Calculated properties

Within DFT (PBE), triclinic Zn4Sn2SiGeN8 [P1, triclinic] is found to have an orientationally averaged effective hole mass (harmonic average) of 0.425 m_e and a ΔE_mix vs. Pc Zn2SnGeN4 and Pc Zn2SnSiN4 of 2.484 meV atom⁻¹.
Within SCAN, orthorhombic WMoSeTe3 [Imm2, orthorhombic] is found to have an orientationally averaged effective hole mass (harmonic average) of 0.558 m_e.
Within r²SCAN+D3(BJ), trigonal WSSe [P3m1, trigonal] is found to have an orientationally averaged effective hole mass (harmonic average) of 0.973 m_e.
Within DFT (LDA), a two-dimensional (2D) nanosheet of monoclinic CuTe2Cl [P2_1/c, monoclinic] (2-layer stack) (remark: doubtful) is found to have an orientationally averaged effective hole mass (harmonic average) of 1.442 m_e.